Computed values

Meep, on PBEsol with the gap of HSE06 gives Li2 O2 Pd1 (Immm) (gap: HSE06, wavelength: 193, period: 100, width: 30, height: 150) an extinction ratio of the wire-grid polariser at a wavelength of 193 nm of 31.9 dB and a transmission of the wire grid at 193 nm of 24 %.
r2SCAN meta-GGA gives Ba1 Zn13 (Fm-3c) a mass per unit volume of 7.24 g/cm³, an E_hull (compound itself excluded from the hull) of -50 meV/atom, an energy of cohesion of 1.73 eV atom⁻¹ and a DOS(E_F) of 0.15 per eV per atom.
r2SCAN+rVV10 gives Sc3GeSe2 (Immm) a mass per unit volume of 4.95 g/cm³, an E_hull (compound itself excluded from the hull) of -21 meV/atom, an energy of cohesion of 5.30 eV atom⁻¹ and a DOS(E_F) of 0.31 per eV per atom.
Boltzmann transport in two models of scattering (r2SCAN's bands fitted to HSE06's, with spin-orbit coupling) gives ordered Sn₀.₇₅Ge₀.₂₅ (I-42d) (temperature: 300, bands: hse06, doping: 20) a dual-sign Seebeck coefficient at 300 K of -77 uV/K.
r2SCAN+rVV10 gives Ca3 Cl3 Ge1 (Pm-3m) a compression modulus of 38 GPa.
HSE06 hybrid DFT gives Cd3 O4 Sr1 (Cmmm) a theoretical minimum direct band gap of 1.43 eV, a mass per unit volume of 7.29 g/cm³ and an E_hull (compound itself excluded from the hull) of 20 meV/atom.
r2SCAN meta-GGA predicts that the (100) face of As4 Ge3 (I-42m) has a surface energy of 0.59 J/m2.
HSE06 hybrid DFT predicts that B1 Be1 C1 N3 (P6₃/m) has a theoretical minimum direct band gap of 3.19 eV.
r2SCAN meta-GGA predicts that MoB (I41/amd) (wavelength: 1240, thickness: 10) has a minimum plasma frequency over polarization directions of 4.78 eV, a ratio of the second-largest to the largest principal plasma energy of 1, a reflectivity at 1240 nm of 75 %, a plasmonic figure of merit −ε′/ε″ at 1240 nm of 0.33, a CIE L* of 84 and a colour coordinate a* of -1.
r2SCAN meta-GGA predicts that beta-PtI2 (P21/c) has a V/N of 34.9 A^3/atom.
r2SCAN meta-GGA predicts that Ti2Nb3B2 (Pmmn) has a V/N of 13.8 A^3/atom.
r2SCAN meta-GGA gives the (10-11) face of Cu6 Ge2 Zn1 (P-62m) a surface energy of 0.83 J/m2.
r2SCAN+rVV10 gives Ba3 Sc2 Si3 Te12 (Ia-3d) a V/N of 34.5 A^3/atom.
r2SCAN+U gives Fe2 O3 Zn1 (F222) a formation energy from the elements of -1.47 eV atom⁻¹.
r2SCAN meta-GGA gives Fe1 Mn1 Ni6 (Fm-3m) a formation energy from the elements of -0.18 eV atom⁻¹.
HSE06 hybrid DFT predicts that ordered Hg₀.₂₅Cd₀.₅Zn₀.₂₅As (P2₁) has a theoretical minimum direct band gap of 0.72 eV, a mass per unit volume of 7.10 g/cm³ and an E_hull (compound itself excluded from the hull) of 70 meV/atom.
r2SCAN meta-GGA gives Ge1 Ir1 Lu1 (Pnma) a compression modulus of 157 GPa.
r2SCAN meta-GGA gives Cd12 In1 Na1 (Ima2) a mass per unit volume of 7.41 g/cm³, an E_hull (compound itself excluded from the hull) of 21 meV/atom, an energy of cohesion of 1.20 eV atom⁻¹ and a DOS(E_F) of 0.17 per eV per atom.
r2SCAN meta-GGA predicts that Mn1 W2 (I4/mmm) has a V/N of 14.9 A^3/atom.
HSE06 hybrid DFT gives Cr1 F6 Na3 (Ia-3) a formation energy from the elements of -2.98 eV atom⁻¹.
r2SCAN meta-GGA gives the (111) surface of Ta2NbB2 (P4/mbm) a work function of 4.51 eV.
G0W0@r2SCAN gives Be4 Hf1 N4 (I4/m) an onset energy of fast electron-initiated impact ionization (G0W0) of 4.1 eV, a theoretical E_g (G0W0, as used in the ionization rates) of 1.13 eV, a G0W0 onset energy for rapid impact ionization by hot holes of 3.2 eV and a hot-electron lifetime 15 eV above the conduction band edge (G0W0) of 1.59 fs.
r2SCAN meta-GGA predicts that B1 Cu2 Pm1 S4 (P3₁21) (remark: 4f moments left out) has a magnetic moment of 0.00 μB per atom.
r2SCANh predicts that trirutile Bi₂MgO₆ has a formation energy from the elements of -1.35 eV atom⁻¹.
r2SCAN+rVV10 predicts that Li1 Te3 W3 (P6₃/m) has a formation energy from the elements of -0.23 eV atom⁻¹.
derived from AMSET without the carriers' screening of phonons (r2SCAN's bands fitted to HSE06's, with spin-orbit coupling), and from the phonons' Boltzmann equation (r2SCAN) predicts that As1 Mg2 Sb1 Zn1 (P3m1) (temperature: 300) has a peak n-type ZT at 300 K with the calculated lattice thermal conductivity of 0.36.
r2SCAN meta-GGA predicts that Ag2 Na1 (Fd-3m) has a shear modulus G of 22 GPa and a Young's modulus of 59 GPa.
r2SCAN meta-GGA gives Ba1 Li2 Nd2 Sc2 Te6 (R-3m) a formation energy from the elements of -1.48 eV atom⁻¹.
r2SCAN with spin-orbit coupling predicts that Be1 Cd1 Te4 Zn2 (P-4m2) has a r2SCAN k-linear spin-splitting coefficient at the CBM of 0.12 eV Å, a proportion of Rashba-type spin texture at the CB edge calculated with r²SCAN of 0.00 %, a proportion of conduction band edge spin polarization along one axis, r2SCAN meta-GGA of 50 %, a r²SCAN-calculated overall uniaxial share of spin polarisation at the conduction band edge of 50 % and a r2SCAN VBM valley splitting of 0.000 meV.
r2SCAN meta-GGA predicts that B2 Fe1 (Pmmn) has a ρ(300 K) of 41.0 μΩ·cm.
r2SCAN meta-GGA predicts that Ge1 Hg1 Sr2 (Fm-3m) has a compression modulus of 37 GPa.
r2SCAN meta-GGA predicts that Na4Zn3(AsO4)3Cl (P-43n) has a shear modulus G of 15 GPa and a Young's modulus of 40 GPa.